Calculated properties

FeCo5Li2 intermetallic (space group I4/mmm); MACE-MPA-0 (machine-learned potential) (remark: without LO-TO splitting); highest phonon wavenumber at q = 0 (without LO–TO splitting) 422 cm^-1
SrSiF (space group R-3m); SevenNet-l3i5 (machine-learned potential) (remark: without LO-TO splitting); highest phonon wavenumber at q = 0 (without LO–TO splitting) 297 cm^-1
Au4Ag2Sn3 (space group C2/m); GGA-PBEsol (remark: without LO-TO splitting); highest phonon wavenumber at q = 0 (without LO–TO splitting) 162 cm^-1
PtSbSe (space group P3m1); GGA-PBEsol (remark: without LO-TO splitting); highest phonon wavenumber at q = 0 (without LO–TO splitting) 180 cm^-1
GaNaGeO4 (space group I-4); GGA-PBEsol (remark: without LO-TO splitting); highest phonon wavenumber at q = 0 (without LO–TO splitting) 814 cm^-1
PbTi4O9 (space group C2); GGA-PBEsol (remark: without LO-TO splitting); highest phonon wavenumber at q = 0 (without LO–TO splitting) 842 cm^-1
Ti3ZrHf2Ge2Si (space group Amm2); MACE-MPA-0 (machine-learned potential) (remark: without LO-TO splitting); highest phonon wavenumber at q = 0 (without LO–TO splitting) 398 cm^-1
CoNi4Cu3 (space group Cmm2); EAM (force field) (remark: without LO-TO splitting); highest phonon wavenumber at q = 0 (without LO–TO splitting) 309 cm^-1
CrMnAl intermetallic (space group I4mm); MACE-MPA-0 (machine-learned potential) (remark: without LO-TO splitting); highest phonon wavenumber at q = 0 (without LO–TO splitting) 320 cm^-1
barium copper silicide (BaCu2Si) (space group P63/mmc); PET-OMAD-S (machine-learned potential) (remark: without LO-TO splitting); highest phonon wavenumber at q = 0 (without LO–TO splitting) 317 cm^-1
Zr2CoNiSb2 (space group P-4m2); GGA-PBEsol (remark: without LO-TO splitting); highest phonon wavenumber at q = 0 (without LO–TO splitting) 233 cm^-1
Ru2Mn intermetallic (space group P-3m1); DFT-LDA (remark: not the ground state; doubtful; without LO-TO splitting); highest phonon wavenumber at q = 0 (without LO–TO splitting) 239 cm^-1